Computed values

AgSbSeTe (space group I-4m2, tetragonal)
functional: DFT (PBEsol)
remark: doubtful: the cell and its end members may not have kept one structure
energy of mixing from AgSbTe2 and AgSbSe2 in the P4/mmm structure: 17.72 meV/atom